{"formula": "Ti2GaC MAX phase", "sg": "P6_3/mmc", "case": "Pt_Ga center, 1/8 substitution", "xc": "DFT-r2SCAN", "density of states within about 0.4 eV of the Fermi energy [states/eV per atom]": 0.456}
{"formula": "Mo2Ge3", "sg": "C2/m", "case": "neutral Ge_i center, supercell of 30 atoms", "xc": "DFT-PBEsol", "density of states within about 0.4 eV of the Fermi energy [states/eV per atom]": 0.559}
{"formula": "MgZr4InC2", "sg": "P-6m2", "xc": "DFT-PBEsol", "density of states within about 0.4 eV of the Fermi energy [states/eV per atom]": 0.558}
{"formula": "CaZnGa3", "sg": "I-4m2", "case": "neutral Ca_Zn center, supercell of 25 atoms", "xc": "HSE03", "density of states within about 0.4 eV of the Fermi energy [states/eV per atom]": 0.206}
{"formula": "PtSbTe", "sg": "P213", "case": "Sn substituting for Pt, 1 in 8", "xc": "DFT-HSE06", "density of states within about 0.4 eV of the Fermi energy [states/eV per atom]": 0.351}
{"formula": "Ta3Ni2", "sg": "I4/mmm", "case": "neutral Ta vacancy (14-fold site), 25-atom cell", "xc": "DFT-r2SCAN", "density of states within about 0.4 eV of the Fermi energy [states/eV per atom]": 0.758}
{"formula": "W2MnB2", "sg": "P4/mbm", "case": "neutral O_i center, supercell of 30 atoms", "xc": "DFT-PBEsol", "remark": "not the ground state; doubtful: the cells may be in different spin or electronic states, so their differences needn't come from the stated change", "density of states within about 0.4 eV of the Fermi energy [states/eV per atom]": 0.505, "near-EF spin polarization [%]": 6.76, "net spin magnetization integrated over the cell [Bohr magnetons]": 5.7}
{"formula": "V3Rh5", "sg": "Amm2", "xc": "DFT-HSE06", "density of states within about 0.4 eV of the Fermi energy [states/eV per atom]": 0.677}